HSE06 predicts that the O_{N}-O_{N} complex in wurtzite AlN (P63mc) (charge -1, spin 1/2, about C1 symmetry, nucleus: N with 4 Al at 1.87 to 1.93 Å, 1.93 Å from the atom with the most spin) (remark: this charge is never the stable one) has a ¹⁴N A-tensor eigenvalue of smallest magnitude of 25.3 MHz, a principal component of A(¹⁴N) with the second-largest magnitude of 25.5 MHz, a ¹⁴N HFC tensor principal value of greatest magnitude of 30.9 MHz and a core spin-polarisation contribution to the ¹⁴N Fermi contact term of -1.27 MHz.